First-principles data

ωB97M-V/SMD//B3LYP-D4 predicts that the first transition state in the aqueous cleavage of the Si-N bond of Si(OSiH3)(NH2)2-NHSiH3 (a cluster model of silicon oxynitride) by F⁻ (3 further explicit waters, etchant at 1 mol/L, associative path; at this point: Si-F forms) has a Wiberg bond order between the central Si and the leaving N of 0.75, an IAO charge on the central Si atom of 1.78 e, a charge of the departing N atom in the intrinsic atomic orbital basis of -1.19 e and a Wiberg bond index of the forming Si–F bond of 0.13.
ωB97M-V/SMD//B3LYP-D4 gives the fifth transition state in the aqueous cleavage of the Si-N bond of Si(NH2)2(OH)-N(SiH3)2 (a cluster model of silicon nitride) by water (helped by H3PO4) (3 further explicit waters, etchant at 1 mol/L, associative path; at this point: Si-O breaks) a Wiberg bond order between the central Si and the leaving N of 0.67, an IAO charge on the central Si atom of 1.76 e and a charge of the departing N atom in the intrinsic atomic orbital basis of -1.33 e.
ωB97M-V/SMD//B3LYP-D4 gives the second intermediate in the aqueous cleavage of the Si-N bond of Si(OH)3-NHSiH3 (a cluster model of silicon nitride) by water (helped by H2PO4⁻) (3 further explicit waters, etchant at 1 mol/L, associative path; at this point: adduct) a Wiberg bond order between the central Si and the leaving N of 0.37, an IAO charge on the central Si atom of 1.85 e and a charge of the departing N atom in the intrinsic atomic orbital basis of -0.94 e.
ωB97M-V/SMD//B3LYP-D4 gives the fourth intermediate in the aqueous cleavage of the Si-N bond of Si(NH2)3-N(SiH3)2 (a cluster model of silicon nitride) by water (helped by HF) (3 further explicit waters, etchant at 1 mol/L, associative path; at this point: adduct) a Wiberg bond order between the central Si and the leaving N of 0.60, an IAO charge on the central Si atom of 1.70 e and a charge of the departing N atom in the intrinsic atomic orbital basis of -1.32 e.
ωB97M-V/SMD//B3LYP-D4 predicts that the first transition state in the aqueous cleavage of the Si-N bond of Si(NH2)-NH at a corner of the cage Si4(NH)6, whose other corners bear H (a cluster model of silicon nitride) by F⁻ (3 further explicit waters, etchant at 1 mol/L, associative path; at this point: Si-F forms) has a Wiberg bond order between the central Si and the leaving N of 0.66, an IAO charge on the central Si atom of 1.70 e, a charge of the departing N atom in the intrinsic atomic orbital basis of -1.17 e and a Wiberg bond index of the forming Si–F bond of 0.17.
ωB97M-V/SMD//B3LYP-D4 predicts that the third transition state in the aqueous cleavage of the Si-N bond of Si(NH2)2-NH in the ring Si(NH2)2NH(SiH2NH)3 (a cluster model of silicon nitride) by HF (3 further explicit waters, etchant at 1 mol/L, associative path; at this point: H transfer) has a Wiberg bond order between the central Si and the leaving N of 0.50, an IAO charge on the central Si atom of 1.75 e and a charge of the departing N atom in the intrinsic atomic orbital basis of -0.96 e.
ωB97M-V/SMD//B3LYP-D4 predicts that the third transition state for Si–N bond breaking in aqueous silicon nitride etching by H2O with the aid of H3PO4 (cluster model Si(NHSiH3)2F-NHSiH3) (3 further explicit waters, etchant at 1 mol/L, associative path; at this point: H transfer) has a Wiberg bond order between the central Si and the leaving N of 0.65, an IAO charge on the central Si atom of 1.80 e and a charge of the departing N atom in the intrinsic atomic orbital basis of -1.06 e.
ωB97M-V/SMD//B3LYP-D4 gives the third transition state in the aqueous cleavage of the Si-N bond of Si(OSiH3)(NH2)2-NHSiH3 (a cluster model of silicon oxynitride) by HF (3 further explicit waters, etchant at 1 mol/L, associative path; at this point: H transfer) a Wiberg bond order between the central Si and the leaving N of 0.52, an IAO charge on the central Si atom of 1.80 e and a charge of the departing N atom in the intrinsic atomic orbital basis of -1.01 e.